At the r²SCAN level, Nd2ReC2 (space group Pnma) shows a V/N of 18.3 Å3/atom.
According to r²SCAN, rhombohedral TiIn2CdO6 (space group R3) has a V/N of 12.3 Å3/atom.
At the r2SCAN+rVV10 level, triclinic InRb6P3 (space group P1) shows a V/N of 35.8 Å3/atom.
According to r2SCAN+rVV10, rhombohedral ThSrP2 (space group R-3m) has a V/N of 27.5 Å3/atom.